Computed values

Crystal	Symmetry	System	Functional	Remark	Result
monoclinic ZrO$_2$	#14	Pt-on-Zr substitution (Pt$_\text{Zr}$), overall spin moment 0 μB when the defect charge is -2, 1 μB when it is -3	DD-r²SCAN	one charge is never the lowest (negative U); such values missed their lab check	vertical defect-to-conduction-band transition energy, initial charge -3 2.29 eV
4H-SiC	-	Al–F complex (Al$_\text{Si}$–F$_\text{i}$), at a hexagonal (h) Si lattice site, total spin moment 0 μB in the 0 charge state and 1 μB in the -1 charge state, a metastable rather than ground state in the 0 charge state	HISS	one charge is never the lowest (negative U); such values missed their lab check	vertical defect-to-conduction-band transition energy, initial charge -1 3.65 eV